DFT results

Calculations on L11 PtCo (ε_[0001] = -3%, uniaxial) with SevenNet-0 (machine-learned potential) yield an elastic strain energy of 9.439 meV/atom and a uniaxial stress (tension positive) of -7.066 GPa.
Calculations on CuAl$_{2}$ in P$\bar{3}$m1 (+1.5% [1$\bar{1}$00] uniaxial strain, lateral dimensions fixed) with EAM (force field) (remark: doubtful: it relaxed to a cell whose proportions differ from the given one's by over 8%) yield an elastic strain energy of 1.905 meV/atom and a uniaxial stress (tension positive) of 2.821 GPa.
Calculations on AlSc$_{2}$YN$_{4}$ in P2/m (-4.5% [010] uniaxial strain, lateral dimensions fixed) with PET-OMAD-S (machine-learned potential) yield an elastic strain energy of 31.41 meV/atom and a uniaxial stress (tension positive) of -20.91 GPa.
Calculations on NaGe$_{3}$P$_{3}$ in Pmc2$_{1}$ (ε$_{biax}$ = -1% in the (001) plane) with PET-OMat-S+D3(BJ) (machine-learned potential) yield an elastic strain energy of 1.119 meV/atom and an avg. in-plane stress (+ = tension) of -0.844 GPa.